r2SCAN+rVV10 run on amorphous SiO2 with 4.1 OH/nm², reaction O-H* + Hf(MeCp)2Me(OMe) → O-Hf(MeCp)2Me* + MeOH (Hf(MeCp)2Me(OMe) = methoxo(methyl)bis(methylcyclopentadienyl)hafnium) at a full inhibitor layer of butylphosphonic acid (bound by BuPO3H2 + OH* → PC4H10O3* + H2O; 3.4 per nm²), 1.45 nm² surface unit cell (remark: a spectator ligand has slipped on or left its metal; an unconfirmed saddle; one patch of a glass that a learned potential made; the slab has a lower form) finished: Bader charge of the reacting H atom at the transition state = 0.67 e, Bader charge of the reacting Hf atom at the transition state = 2.34 e